DFT results

When the (11-20) surface of Zn3Al2Se6 (R3) is calculated with r2SCAN meta-GGA, the surface energy per unit area is 0.5 J m-2.
We ran r2SCAN meta-GGA on Na₃MoN₃ (Cc, no. 9) and found that its density ρ is 3.26 g/cm^3, its energy relative to competing phases is -57 meV per atom and its cohesive energy (E_coh) is 3.86 eV per atom.
We ran r2SCAN+rVV10 on HgCdTe₂ (R3m, no. 160) and found that its κ_lat along the a axis at 300 K from the phonon Boltzmann equation in r2SCAN is 1.14 W/m·K, its b-axis κl at T = 300 K obtained by solving the BTE with the r²SCAN functional is 1.14 W/m·K, its c-axis κ_lat at 300 K from first-principles Boltzmann transport (r²SCAN) is 0.94 W/m·K, its mean free path above which phonons carry half of the heat at 300 K (Boltzmann transport, r²SCAN) is 13.1 nm, its r2SCAN-BTE orientationally averaged lattice thermal conductivity at 300 K in the isotopically pure limit is 1.08 W/m·K and its fractional four-phonon contribution to the inverse lifetime of heat-carrying phonons at 300 K from Boltzmann transport theory at the r2SCAN level is 46.0 %.
We ran r2SCAN+rVV10 on Cu₃GaTe₄ (Pmn2₁, no. 31) and found that its net spin moment is 0.0 μB/atom.
We ran r2SCAN+rVV10 on Na2LiAlF6 (P21/c) and found that its bulk modulus K is 70 GPa.
When AlWO4 (C2/m) is calculated with AMSET without the carriers' screening of phonons (r2SCAN's bands fitted to HSE06's, with spin-orbit coupling), the ratio of POP to total scattering rate for electrons in the pristine crystal at T = 900 K is 96 %, the n-type power factor anisotropy at 900 K (AMSET, best-axis peak over worst-axis value at the same doping) is 2.7, the maximum n-type power factor along the best axis at 900 K (AMSET) is 4.4 μW/(cm K²), the electrical conductivity at an electron concentration of 10¹⁹ cm⁻³ and 900 K (AMSET) is 1 S/cm and the electron drift mobility μ computed using AMSET at a carrier density of 10¹⁹ cm⁻³ and 900 K is 1 cm2/V·s.
We ran r2SCAN meta-GGA on SrGeSe₂ (Pmc2₁, no. 26) and found that its density ρ is 5.01 g/cm^3, its energy relative to competing phases is 50 meV per atom and its cohesive energy (E_coh) is 3.96 eV per atom.
When Ta5Ga2C3 (R-3m) is calculated with the Boltzmann equation for a metal (r2SCAN, scaled by Ziman's formula, with PBEsol's spin-orbit correction), the electrical resistivity due to phonon scattering at 77 K in the Ziman approximation, using r2SCAN with any correction for spin-orbit interaction is 5.24 μΩ cm.